DFT results

At the G0W0@r²SCAN level, Zn2Ti3O8 (P63mc) shows an offset of the lowest direct bandgap above the fundamental bandgap in one-shot GW before excitonic corrections of 0.08 eV. At the G0W0@r²SCAN level, Zn2PN3 (Cmc21) shows an offset of the lowest direct bandgap above the fundamental bandgap in one-shot GW before excitonic corrections of 0.82 eV. At the G0W0@r²SCAN level, Tl4Si5O12 (C2/c) shows an offset of the lowest direct bandgap above the fundamental bandgap in one-shot GW before excitonic corrections of 0.00 eV. At the G0W0@r²SCAN level, Ba2Sc2O5 (Pbam) shows an offset of the lowest direct bandgap above the fundamental bandgap in one-shot GW before excitonic corrections of 0.13 eV. At the G0W0@r²SCAN level, Ag2CdGeTe4 (I-4) shows an offset of the lowest direct bandgap above the fundamental bandgap in one-shot GW before excitonic corrections of 0.00 eV. According to G0W0@r²SCAN, wurtzite LiCl has an offset of the lowest direct bandgap above the fundamental bandgap in one-shot GW before excitonic corrections of 0.00 eV. At the G0W0@r²SCAN level, hexagonal Li2O2 shows an offset of the lowest direct bandgap above the fundamental bandgap in one-shot GW before excitonic corrections of 0.00 eV. At the G0W0@r²SCAN level, ordered K0.5Na0.5NbO3 (Pm) shows an offset of the lowest direct bandgap above the fundamental bandgap in one-shot GW before excitonic corrections of 0.40 eV. At the G0W0@r²SCAN level, TeSO5 (P-1) shows an offset of the lowest direct bandgap above the fundamental bandgap in one-shot GW before excitonic corrections of 0.02 eV. According to G0W0@r²SCAN, BeAl2SiN4 (I-42m) has an offset of the lowest direct bandgap above the fundamental bandgap in one-shot GW before excitonic corrections of 0.00 eV. At the G0W0@r²SCAN level, Ga(IO3)3 (P63) shows an offset of the lowest direct bandgap above the fundamental bandgap in one-shot GW before excitonic corrections of 0.07 eV. At the G0W0@r²SCAN level, Li2MgO2 (P-3m1) shows an offset of the lowest direct bandgap above the fundamental bandgap in one-shot GW before excitonic corrections of 0.00 eV. According to G0W0@r²SCAN, LaZrSbO6 (P312) has an offset of the lowest direct bandgap above the fundamental bandgap in one-shot GW before excitonic corrections of 0.03 eV. According to G0W0@r²SCAN, scheelite HfGeO4 has an offset of the lowest direct bandgap above the fundamental bandgap in one-shot GW before excitonic corrections of 0.13 eV. At the G0W0@r²SCAN level, GaAlSb2 (P-4m2) shows an offset of the lowest direct bandgap above the fundamental bandgap in one-shot GW before excitonic corrections of 0.15 eV. According to G0W0@r²SCAN, Sc3BO6 (Cmc21) has an offset of the lowest direct bandgap above the fundamental bandgap in one-shot GW before excitonic corrections of 0.01 eV. According to G0W0@r²SCAN, LuPtF7 (P21/c) has an offset of the lowest direct bandgap above the fundamental bandgap in one-shot GW before excitonic corrections of 0.00 eV.